Simulation summary

HSE06 run on θ-Al2O3, gallium–vacancy complex (GaAl–VO), charge -1, spin 1/2, on the Al site with 4 O at a mean 1.77 Å and the O site with 3 Al at a mean 1.79 Å, about C1 symmetry, nucleus: Al with 5 O at 1.89 to 2.05 Å, with the most spin (remark: the isotropic part lacks core polarization) finished: principal ²⁷Al hyperfine value (smallest in size) = 632 MHz, principal ²⁷Al hyperfine value (middle in size) = 633 MHz, principal ²⁷Al hyperfine value (largest in size) = 699 MHz
r2SCAN+rVV10 run on clean W(110), surface W atom (bonded to 10 W, and to Cl of the adsorbate; level with the adsorbate-free surface's top heavy atom; one of 4 alike) beside intact adsorbed Si2Cl6, coverage 0.88 × 10¹⁴ cm⁻² (remark: at best metastable, as a reacted form is lower) finished: shortest bond length W-W = 2.68 Å, longest bond length W-W = 3.26 Å, bond length W-Cl (to the adsorbate) = 2.82 Å